First-principles data

gaseous Si(NEtMe)(OMe)2, name: (ethylmethylamido)dimethoxosilicon by binary-encounter-Bethe (BEB) theory on G0W0 levels//ωB97X-D3(BJ) (remark: not checked against measurements) → total electron-impact ionization cross section at 8 eV 0.0670 Å², total electron-impact ionization cross section at 10 eV 0.463 Å², total electron-impact ionization cross section at 12 eV 1.16 Å², total electron-impact ionization cross section at 15 eV 3.27 Å², total electron-impact ionization cross section at 20 eV 8.36 Å², total electron-impact ionization cross section at 30 eV 16.1 Å²
the gas-phase reaction Si(CH3)3(NHSi(CH3)3) + SiCl(OSiH3)3 → SiCl(CH3)3 + Si(CH3)3(NHSi(OSiH3)3), second reactant: a molecular model of a chloride; surface modeled: silica by transition-state theory with Eckart tunneling on PW6B95-D3(BJ)//ωB97X-D3(BJ) (remark: not checked against measurements; part of the path wasn't followed, so the barrier may be higher) → log10 of the rate constant in cm³ molecule⁻¹ s⁻¹ (100 °C, high-pressure limit) -28.3, log10 of the rate constant in cm³ molecule⁻¹ s⁻¹ (200 °C, high-pressure limit) -26.3, log10 of the rate constant in cm³ molecule⁻¹ s⁻¹ (300 °C, high-pressure limit) -24.9, log10 of the rate constant in cm³ molecule⁻¹ s⁻¹ (400 °C, high-pressure limit) -23.9
hydroxylated hexagonal La2O3(0001), with 10.0 OH per nm², O atom (in CHO2; bonded to C; accepting an H bond from O) of reacted HCOOH (split into CHO2 (on La) and H (on O)), coverage 0.83 per nm² by r²SCAN on r²SCAN+rVV10 geometries (remark: one of several forms of this termination; the surface is metastable, as it has a lower form; other products may be lower) → Bader charge of O (ground state) -1.24 e
Ge(100)(2×1) with two Br atoms per dimer (one on each Ge), etch step (*Ge)GeBr3 + HBr(g) → *GeH + GeBr4(g) (HBr breaking the last Ge-Ge back bond; once the site has reacted with 2 Br2), 1.28 nm² supercell by HSE06-D3(BJ)//r²SCAN+rVV10 with a ωB97M-V cluster correction (remark: not checked against measurements; includes the strain of a crowded layer; may include the relief of strain in an etched pit; other bonds change too) → reaction energy (from the separated reactants to the separated products) -2.13 eV, reaction energy (from the separated reactants to the adsorbed products, before desorption) -2.52 eV, desorption energy of the gaseous product 0.39 eV
C (space group Fd-3m, cubic), Se at a substitutional site, charge -1, spin 1/2, about Cs symmetry, nucleus: C with 4 C at 1.53 to 1.59 Å, 2.7 Å from the atom with the most spin, mean of 2 alike by r²SCAN on HSE06 geometries (remark: this charge is never the stable one; probably depends on the cell's size) → net spin on the atom (in its Voronoi cell) 0.015 electrons
sphalerite-structure AlN:(Ga,Lu) with 16.7 at.% Ga and 16.7 at.% Lu relative to all cations, fully relaxed, single Al32Ga8Lu8N48 SQS by r²SCAN (remark: the same calculation in HSE06 missed its lab check) → calculated band gap (counting any defect levels) 3.52 eV
SiO2 on (11-20)-oriented SiC (4H polytype), Si atom (bonded to 4 O at 1.58 to 1.62 Å; 3.8 Å from the defect's centre; 3.3 Å into the amorphous SiO2 from the other interface) at interstitial C (charge +2; 3.9 Å into the amorphous SiO2 from the interface) in a stack by r²SCAN ΔSCF on HSE06 geometries (remark: atoms' shifts narrowly missed their lab check; one small model of the interface; includes a wider rearrangement of the stack; not converged with the cell's size; the frozen core made Si's shifts 12% too large in test molecules) → core-level Si 2p binding-energy shift (relative to the same atom without the defect) 0.18 eV
clean (100) facet of the cubic polymorph of TaN (distorted structure), C atom (bonded to H, 2 C and Pt) of intact adsorbed Pt(MeCp)Me3, adsorbed at an areal density of 0.65/nm² by r²SCAN ΔSCF on r²SCAN+rVV10 geometries (remark: its lab check passed, but had no case like this; the thin slab distorts; the surface is metastable, as it has a lower form; partly dissociated, with a bond stretched by over 18%; the slab is probably too thin, so it may be 0.4 eV off) → core-level C 1s binding energy (from the Fermi level, calibrated to one measured line) 284.92 eV